{"formula": "bare β-Si3N4(10-10)", "case": "Cl atom (in Cl2Zr; bonded to Zr, and to Si of the surface) of reacted ZrCl4 (split into Cl2Zr (on N and Si) and 2 × Cl (on Si)), coverage 0.76 per nm²", "xc": "r2SCAN+rVV10", "remark": "other products may be lower", "d_Cl-Zr [angstrom]": 2.81, "bond length between adsorbate Cl and surface Si [angstrom]": 2.20, "perpendicular height above the outermost heavy atom of the adsorbate-free substrate [angstrom]": 2.4}